DFT results

BaGeP<sub>2</sub>(110) in I-42d, thickness t = 5.1 Å
functional: r2SCAN meta-GGA
surface energy per unit area: 0.5 J/m^2